## orthorhombic Al2GaP3 [#21]
PET-OMAD-S (machine-learned potential) results
shear modulus (Hill average): 43.42 GPa
Young's modulus (Hill average): 110.6 GPa
Poisson's ratio (Hill average): 0.273
Vickers hardness (empirical estimate): 6.557 GPa
longitudinal speed of sound in a polycrystal: 6.874 km/s
transverse speed of sound in a polycrystal: 3.840 km/s

## hexagonal ZnAg5 [#187]
LAK results
density of states within about 0.2 eV of the Fermi level: 0.289 states/eV per atom

## trigonal Ga4N3P [#156]
GGA-PBEsol results
lowest optical phonon at the zone centre (negative if imaginary): 69.32 cm⁻¹

## trigonal C4Nb7Mo [#156]
r²SCAN results
volume: 13.9 Å³ per atom

## MgCd2HgS4 [I-42m], -1% biaxial strain in the (001) plane
r²SCAN results
energy relative to the unstrained cell: 0.743 meV/atom
mean in-plane stress, positive in tension: -0.485 GPa

## orthorhombic GaMn [#63], +3.6% [100]/[010] shear strain
r2SCAN+rVV10 results
density of states within about 0.2 eV of the Fermi level: 0.536 states/eV per atom
mean Fermi velocity: 5.155 10⁵ m/s
spin polarisation near the Fermi level: -46.35 %
largest spin moment on one atom: 3.514 μB
energy relative to the unstrained cell: 2.143 meV/atom
shear stress: 1.298 GPa

## tetragonal PtPdIr8 [#83]
r²SCAN results
density of states within about 0.4 eV of the Fermi level: 1.032 states/eV per atom
highest zone-centre vibration of the computed cell: 207.1 cm⁻¹
energy of mixing from Ir4Pt and Ir4Pd in the I4/m structure: 0.157 meV/atom

## InGaS2 [Pmn21]
PET-OMat-S (machine-learned potential) results
remark: doubtful: it relaxed to a cell whose proportions differ from the given one's by over 8%
volume: 25.3 Å³ per atom